{"compound": "ScMg2Ag", "space_group": "F-43m, no. 216", "method": "r2SCAN", "second-order elastic constant C11 [GPa]": 79.9, "second-order elastic constant C12 [GPa]": 51.2, "second-order elastic constant C44 [GPa]": 56.8}
{"compound": "W2CoRh5", "space_group": "Amm2", "method": "r2SCAN", "second-order elastic constant C44 [GPa]": 142, "second-order elastic constant C55 [GPa]": 120, "second-order elastic constant C66 [GPa]": 125}
{"compound": "V2Mo", "space_group": "C2/m, no. 12", "method": "r2SCAN", "second-order elastic constant C46 [GPa]": 1.4}
{"compound": "La6Ge3SeS2", "space_group": "C2/m", "method": "r2SCAN+rVV10", "second-order elastic constant C11 [GPa]": 142, "second-order elastic constant C12 [GPa]": 26.5, "second-order elastic constant C13 [GPa]": 24.0, "second-order elastic constant C22 [GPa]": 111, "second-order elastic constant C23 [GPa]": 61.2, "second-order elastic constant C33 [GPa]": 110}